Calculated properties

[PBE] HfWGa6 [C2/m, No. 12]: volume per atom = 16.4 Å³/atom
[LDA] TaMo3S4Se4 [P3m1, No. 156]: calculated band gap = 0.00 eV
[HSE06@PBE] RhF3 (rhodium trifluoride) [R-3c, No. 167]: calculated band gap = 2.62 eV
[WC] Rb2KVF6 [Fm-3m], -2.4% uniaxial strain along [111]: calculated band gap = 0.00 eV
[PBE+D3(BJ)] Ga2PSb [P3m1, No. 156]: average DOS within approximately ±0.2 eV of the Fermi level = 0.044 states/eV per atom
[LDA] HfB2 (hafnium diboride) [P6/mmm, No. 191], fixed AlB2 cell (remark: without LO-TO splitting): highest Γ-point phonon frequency = 995 cm⁻¹
[MACE-MPA-0 (machine-learned potential)] tetragonal BaNi2As2 [I4/mmm, No. 139], uniaxially strained by +3% along [001]: elastic strain energy = 1.716 meV atom⁻¹, uniaxial stress (tension positive) = 0.830 GPa
[LDA] SnHgS2 [R3m, No. 160]: hole effective mass (harmonic mean over directions) = 0.753 mₑ